DFT results

- HfZrTiN3 (P3m1), neutral Ti vacancy, 24-atom cell: optB88-vdW near-Fermi-level density of states (DOS, window half-width ≈ 0.4 eV) 0.305 states/eV per atom
- GeSi7 (R3), neutral Ge interstitial, 32-atom cell, Si-rich: PET-MAD-S 1.6 (machine-learned potential) defect formation energy 1.67 eV
- YScTaNbO<sub>8</sub> (P2): HSEsol theoretical E<sub>g</sub> 5.31 eV
- alpha-Zr (P6<sub>3</sub>/mmc), (10-10) surface plane, 5.5 Å film: PET-OMAD-S (machine-learned potential) (remark: doubtful: the cell's symmetry or starting geometry may have kept it from a lower structure) surface energy γ 1.63 J/m² [experimental value: Zr (α (hcp), P63/mmc): mean surface energy = 1.9 J/m²]
- ordered W<sub>0.75</sub>Mo<sub>0.25</sub>S<sub>2</sub> (P-6m2), neutral S-on-W antisite defect (SW) (site 2 of 2), 48-atom cell: PBE+D3(BJ) average outward displacement of the defect's nearest neighbors 0.013 Å, largest displacement magnitude among host-lattice atoms 0.064 Å
- SnO<sub>2</sub> (P3<sub>2</sub>21), (0001) surface plane, 8.3 Å film: SevenNet-0 (machine-learned potential) surface energy γ 0.43 J/m²
- Y<sub>3</sub>In<sub>2</sub>N<sub>5</sub> (R-3m), In-site Cd (CdIn), 1 in 6: DFT-r2SCAN ΔE<sub>sub</sub> 1.82 eV
- PbSb<sub>2</sub>Te<sub>4</sub> (R-3m), 2D form, 2 layers: r2SCAN+rVV10 cleaving energy 0.31 J/m²
- rock-salt CaSe (Fm-3m), P substituting for Se, 1 in 16: LAK theoretical widest gap in the density of states around E<sub>F</sub> 2.457 eV, theoretical ε(lowest unoccupied) − ε(highest occupied) 0.000 eV [experimental value: undoped CaSe (NaCl type, Fm-3m): band gap = 3.85 eV (single crystal, 2 K, indirect, X conduction band to Gamma valence band)]
- Ge2Si (Imma), As substituting for Ge (next to 4 Ge), 1 in 20: MACE-MPA-0 (machine-learned potential) ΔE<sub>sub</sub> 0.06 eV
- SnSb2Se2Te2 (R3m), sheet, 2 layers: rVV10 ⟨d<sub>NN</sub>⟩ 2.979 Å, out-of-plane distance between the outermost atoms 25.11 Å, average interlayer spacing 13.94 Å
- RuNi (R-3m), neutral Ru vacancy (VRu), 32-atom cell, Ru-rich: DFT (LDA) defect formation energy 1.67 eV
- Al2AsSb (Cm): MACE-MPA-0 (machine-learned potential) G<sub>VRH</sub> 28.43 GPa, Young's modulus E in the Hill approximation 73.91 GPa
- ordered K<sub>0.5</sub>Na<sub>0.5</sub>H, (110)-oriented slab, about 10 Å thick ({100} on the underlying cubic axes), with Tl for the outermost K: DFT (LDA) ionization energy 3.70 eV
- AlN, neutral N self-interstitial (N<sub>i</sub>), 48-atom cell, Al-rich: DFT-PBEsol defect formation energy 7.59 eV
- Na<sub>2</sub>ZrMoO<sub>6</sub> (R3): MACE-MPA-0 (machine-learned potential) G<sub>VRH</sub> 54.57 GPa, Young's modulus E in the Hill approximation 138.5 GPa, elastic constant C<sub>11</sub> 190.1 GPa, elastic constant C<sub>12</sub> 62.20 GPa, elastic constant C<sub>13</sub> 63.58 GPa, elastic constant C<sub>33</sub> 146.7 GPa